Within harmonic transition-state theory on r2SCAN+rVV10//rev-vdW-DF2, O3* → O2* + O* on Ru(0001) with 9.8 × 10¹⁴ O atoms/cm² present beforehand (1.02 nm² of surface per periodic cell) (remark: the same calculation in rev-vdW-DF2 missed its lab check on clean surfaces' barriers; an adsorbed state may be short-lived; it may split as it lands; no saddle was found on the path) is found to have a log10 of the forward rate constant in s⁻¹ at 200 °C of 13.0, a log10 of the forward rate constant in s⁻¹ at 300 °C of 13.1 and a log10 of the forward rate constant in s⁻¹ at 400 °C of 13.1.
adsorbed NF3 on the hydroxylated (-111) surface of monoclinic ZrO2, with 4.5 bridging OH groups per nm² (molecularly adsorbed at 0.75 per nm²) was studied in RPBE-D3//r2SCAN+rVV10 (remark: not checked against measurements; at best metastable, as a reacted form is lower in r2SCAN+rVV10), where its E_slab+ads − E_slab − E_ads,free equals -0.19 eV.
Within rev-vdW-DF2, I in place of one Ir atom 4.6 Å below the stepped Ir(211) surface is found to have an I height above the topmost atoms of the clean surface of -4.53 angstrom, an I off-centering distance of 0.06 angstrom, an I–Ir NN distance of 2.77 angstrom, an AIM atomic charge q_I of 0.55 e and a maximal displacement magnitude among host atoms of 0.11 angstrom.
A Zn atom (bonded to 5 O; 3.93 Å from the defect) at an O vacancy (charge +2; the missing O was bonded to 1 In and 3 Zn; nearest metals Zn at 1.9 Å, In at 2.1 Å, Zn at 2.2 Å, Zn at 3.1 Å and Zn at 3.2 Å) in amorphous In-Zn oxide (In:Zn = 1:1) was studied in HSE06 on r2SCAN geometries (remark: such values missed their lab check; a learned potential made the glass), where its QCC C_Q for Zn-67 equals 21.3 MHz.
Cu substituting for Si in RuSi (space group Pm-3m) was studied in r²SCAN (remark: not checked against measurements), where its formation energy above that of the most favorable Cu site, at the Ru-rich extreme where the formation energy of a native defect falls to zero equals 0.00 eV, its formation energy above that of the most favorable Cu site, at the Si-rich extreme where the formation energy of a native defect falls to zero equals 0.45 eV and its formation energy relative to the most stable Cu site, at the midpoint of the chemical potential range equals 0.00 eV.
Within r2SCAN-D4//ωB97X-D3(BJ), dissociative electron attachment to gas-phase InH2I yielding I⁻ and InH2 (remark: not checked against measurements) is found to have a thermochemical threshold at 0 K of 0.03 eV.
Within r2SCAN-D4//ωB97X-D3(BJ), the gas-phase ion-pair formation e⁻ + InCl2(OtBu) → InCl(OtBu)⁺ + Cl⁻ + e⁻ (remark: not checked against measurements) is found to have a thermochemical threshold at 0 K of 7.51 eV.
CH2NCHC(CH2)O(ads) → CH2C(O)CHNCH(ads) + H(ads) on the Cu(111) surface was studied in r2SCAN+rVV10//rev-vdW-DF2 (remark: the same calculation in rev-vdW-DF2 missed its lab check), where its transition-state energy relative to the adsorbed reactant equals 1.37 eV.
Within r2SCAN+rVV10//rev-vdW-DF2, the reaction Ni(tmeda)Cl2* + SiI3* → Ni(tmeda)Cl* + SiClI3* on Si-terminated NiSi2(111) (tmeda: tetramethylethylenediamine) (remark: this method puts whole depositions too far uphill) is found to have a reaction energy E_rxn, non-interacting separate adsorbates of -0.24 eV.
Interstitial F in CuAl2 (space group I4/mcm) was studied in LAK + defect scattering theory (remark: not checked against measurements), where its Δρ_0,avg/c in the dilute limit equals 4.71 μΩ cm per at.%.
antipolar orthorhombic (Pbca) Hf0.5Zr0.5O2 doped with 6.25 cat.% La, charge-compensated by oxygen vacancies on 1.56% of the O sites (on a (001) polar-phase template at +1% epitaxial strain, in its own energetically favored orientation, one Hf15Zr15La2O63 quasirandom configuration) was studied in r2SCAN+rVV10, where its unit-cell volume per cation site equals 34.17 Å³ and its in-plane film stress, averaged over the two in-plane directions (tensile > 0) equals 2.7 GPa.
Within harmonic transition-state theory on r2SCAN+rVV10//rev-vdW-DF2, the reaction TiF4* → TiF3* + F* on Si-terminated C54-TiSi2(111) (remark: the same calculation in rev-vdW-DF2 missed its lab check on barriers; an earlier saddle may be higher) is found to have a log10 of the forward rate constant in s⁻¹ at 200 °C of 9.9, a log10 of the forward rate constant in s⁻¹ at 300 °C of 10.1, a log10 of the forward rate constant in s⁻¹ at 400 °C of 10.3, a log10 of the reverse reaction rate per site in s⁻¹ at unit coverages and 300 °C of 8.6 and a log10 of the reactive sticking probability at 300 °C of -2.6.